| crystal | symmetry | theory | work function [eV] |
|---|---|---|---|
| Ti2Sn3 (1 1 1) surface | Cmce, orthorhombic | r²SCAN | 4.5 |